{"formula": "β-gallium oxide", "case": "Ga–N defect pair (Gaᵢ–N_O), charge +1, spin 1/2, on the O site with 3 Ga at a mean 1.87 Å, about Cs symmetry, nucleus: Ga with 3 O at 1.85 to 1.95 Å, 1 N at 1.96 Å and 1 Ga at 2.52 Å, part of the defect and with the most spin", "xc": "HSE06", "remark": "this charge is never the stable one", "quadrupole coupling eQVzz/h of ⁶⁹Ga [MHz]": -30.5, "field-gradient asymmetry η": 0.87, "net spin on the atom (in its Voronoi cell) [electrons]": 0.255, "net s spin on the atom (in its PAW sphere) [electrons]": 0.093, "net p spin on the atom (in its PAW sphere) [electrons]": 0.085, "net d spin on the atom (in its PAW sphere) [electrons]": 0.021}
{"formula": "hexagonal gallium nitride", "case": "Mn–Mg defect pair (MnGa–MgGa), charge 0, spin 3/2, about Cs symmetry, nucleus: Ga with 4 N at 1.90 to 2.01 Å, 3.23 Å from the atom with the most spin, mean of 2 alike", "xc": "DD-PBE0 on HSE06 geometries", "quadrupole coupling eQVzz/h of ⁶⁹Ga [MHz]": 18.6, "net spin on the atom (in its Voronoi cell) [electrons]": 0.010}